Task: estimate the DFT-HSE06 result for the (11-20) surface of HfTiNi2 in R-3m (4.1 Å film).
Answer: calculated energy band gap 0.00 eV

Q: What does HISS give for a thin film exposing the (100) face of V4N3 (with a thickness of about 8 Å)?
A: The calculated energy band gap is 0.00 eV.